the scandium aluminum phosphide Sc2AlP3 in #187 (pressurized to 10 GPa) was studied in DFT (r2SCAN), where its DOS within ~0.2 eV of EF equals 0.161 states/eV per atom.